Calculated properties

Crystal	Space group	System	Functional	Result
tetragonal FeNiAl2	P4/mmm, #123	on the lattice of FePdAl2	HSE06 hybrid DFT	DOS near E_F (about ±0.2 eV) 0.248 states/eV per atom; ⟨v_F⟩ 6.216 10⁵ m/s
rhombohedral Cd4Zn3S5Te2	R3m, #160	+0.5% biaxial strain in the (0001) plane	HISS	cell volume per atom 25.3 Å^3/atom